DFT results

methylated a-SiO2 representing SiOCH, with surface densities of 2.8 nm⁻² for Si-CH3 and 1.4 nm⁻² for OH, reaction [C9H17N2]* + Ru(tmm)(CO)3 → [C9H17N2]Ru(tmm)(CO)2* + CO (Ru(tmm)(CO)3 = tricarbonyl(trimethylenemethane)ruthenium) at a full inhibitor layer of 1,3-diisopropylimidazol-2-ylidene (bound by IiPr + H* → C9H17N2*; 0.7 per nm²), surface cell area 1.45 nm² | rev-vdW-DF2//r2SCAN+rVV10 (remark: not checked against measurements; a product has no bond to the surface, and might desorb; one patch of a glass that a learned potential made; the slab may have a lower form) | ΔEr for forming the adsorbed products from the non-interacting reactants: 1.67 eV
amorphous HfO2 film surface with an areal OH density of 6.7/nm², reaction O-H* + HfCl4 → O-HfCl3* + HCl at a full inhibitor layer of pivalic acid (bound by tBuCOOH + OH* → C5H9O2* + H2O; 3.3 per nm²), surface cell area 1.19 nm² | ωB97M-V//r2SCAN+rVV10 (remark: not checked against measurements; one patch of a glass that a learned potential made; the inhibitors move aside, over an unknown barrier) | ΔEr for forming the adsorbed products from the non-interacting reactants: -1.32 eV | reaction energy from the separated reactants to the separated products: -0.53 eV
bare TiN(100), reaction [C8H17S]* + MoO2Cl2 → Cl* + [C8H17S]MoO2Cl at a full inhibitor layer of 1-octanethiol (bound by OctSH → C8H17S* + ½ H2; 5.6 per nm²), 1.78 nm² cell | rev-vdW-DF2//r2SCAN+rVV10 (remark: not checked against measurements) | reaction energy from the separated reactants to the separated products: 1.55 eV
bare Ru(0001), reaction [C6H5O]* + Hf(NMe2)4 → NMe2* + [C6H5O]Hf(NMe2)3* (Hf(NMe2)4 = tetrakis(dimethylamido)hafnium) at a full inhibitor layer of phenol (bound by phenol → C6H5O* + ½ H2; 2.5 per nm²), less one molecule per cell,, 1.57 nm² cell | optB88-vdW//r2SCAN+rVV10 (remark: not checked against measurements) | ΔEr for forming the adsorbed products from the non-interacting reactants: -2.06 eV
clean W(110), reaction Mo(cht)(CO)3 → Mo(cht)(CO)2* + CO* (Mo(cht)(CO)3 = tricarbonyl(cycloheptatriene)molybdenum) at a full inhibitor layer of pyridine (bound by pyridine → C5H4N* + ½ H2; 4.7 per nm²), surface cell area 1.48 nm² | rev-vdW-DF2//r2SCAN+rVV10 (remark: not checked against measurements; the inhibitors move aside, over an unknown barrier) | ΔEr for forming the adsorbed products from the non-interacting reactants: 0.03 eV